{"compound": "IrPt3Ag4As", "space_group": "Amm2", "method": "r²SCAN+rVV10", "energy of formation [eV/atom]": 0.00}
{"compound": "AsBiSb2", "space_group": "P4mm, tetragonal", "method": "r²SCAN+rVV10", "energy of formation [eV/atom]": 0.02}
{"compound": "O12Pb4TiZr3", "space_group": "P21, monoclinic", "system": "(001) facet", "method": "r²SCAN", "surface energy [J/m2]": 0.80}
{"compound": "Cu6LuO22Ta7", "space_group": "C2, monoclinic", "system": "temperature: 300", "method": "Boltzmann equation in the hybrid HSE06", "mean lattice thermal conductivity at 300 K by the Boltzmann equation in HSE06 [W/(m K)]": 1.69, "mean width of the phonons, as a share of their frequency, at 300 K by the Boltzmann equation in HSE06 [%]": 4.12, "share of the lattice thermal conductivity that is tunnelling between modes at 300 K by the Boltzmann equation in HSE06 [%]": 41.01}
{"compound": "C4TaV5", "space_group": "C2/m, monoclinic", "method": "r²SCAN", "ratio of the second-greatest to the greatest of the three principal plasma energies": 0.96, "share of sunlight that a flat surface absorbs [%]": 43, "transmittance of daylight through a film 10 nm thick [%]": 20, "plasmonic quality −ε1/ε2 at 633 nm": 0.00, "reflectance at 633 nm [%]": 53, "contrast of the reflectance between polarisations at 633 nm [points]": 5}
{"compound": "InNS3Zn3", "space_group": "R3m, rhombohedral", "system": "temperature: 300, grain: 20", "method": "r²SCAN+rVV10", "lattice thermal conductivity in its best direction at 300 K by the Boltzmann equation in r2SCAN [W/(m K)]": 32.30, "mean lattice thermal conductivity with one isotope of each element at 300 K by the Boltzmann equation in r2SCAN [W/(m K)]": 30.62, "share of the heat-carrying phonons' scattering that is by four-phonon collisions at 300 K by the Boltzmann equation in r2SCAN [%]": 18.0, "free path beyond which half of the heat is carried at 300 K by the Boltzmann equation in r2SCAN [nm]": 309.3, "lattice thermal conductivity along a at 300 K by the Boltzmann equation in r2SCAN [W/(m K)]": 32.30, "lattice thermal conductivity along b at 300 K by the Boltzmann equation in r2SCAN [W/(m K)]": 32.30}
{"compound": "Au3InO6", "space_group": "C2/m", "system": "temperature: 300", "method": "r²SCAN", "lattice thermal conductivity along c at 300 K by the Boltzmann equation in r2SCAN [W/(m K)]": 3.35}
{"compound": "HfSi2", "space_group": "Fddd, orthorhombic", "system": "start: r²SCAN", "method": "G0W0@r²SCAN", "lifetime of electrons at 2 eV by G0W0 [fs]": 15.6, "inelastic mean free path of electrons at 2 eV by G0W0 [nm]": 10.0, "lifetime of holes at 2 eV by G0W0 [fs]": 10.2, "inelastic mean free path of holes at 2 eV by G0W0 [nm]": 4.7, "inelastic mean free path of electrons at 5 eV by G0W0 [nm]": 1.8}
{"compound": "BiGaSn2", "space_group": "I-42d, tetragonal", "method": "r²SCAN+rVV10, for the best-conducting or the mean polarisation", "remark": "above a zero of ε1 at 0.27 eV that is too damped to count", "energy of the lowest plasmon for the best-conducting or the mean polarisation [eV]": 12.93}
{"compound": "Ni5O6", "space_group": "C2/m, monoclinic", "method": "r²SCAN+U", "volume [Å³/atom]": 9.6}
{"compound": "ZnGeN2", "space_group": "I-42d", "method": "r²SCAN+rVV10", "bulk modulus [GPa]": 192}
{"compound": "Al2O13Si2Ti3", "space_group": "P31m, trigonal", "method": "a fit to the RPA's screening (on r²SCAN's bands)", "inverse range of the screening [Å⁻¹]": 1.39}
{"compound": "Co4LaSb9Sn3", "space_group": "P1, triclinic", "method": "r²SCAN+rVV10", "energy of formation [eV/atom]": -0.28}
{"compound": "MgCdIn2", "space_group": "P4/mmm", "method": "r²SCAN+rVV10", "highest plasma frequency of any direction [eV]": 9.72}
{"compound": "Bi4Sc2In6Ga4O21", "space_group": "Cm", "method": "r²SCAN, from the optical spectrum", "plasma energy of the free electrons [eV]": 3.95}
{"compound": "Be2RuSi", "space_group": "P4/mmm, tetragonal", "system": "(210) facet", "method": "PBEsol", "work function [eV]": 4.64}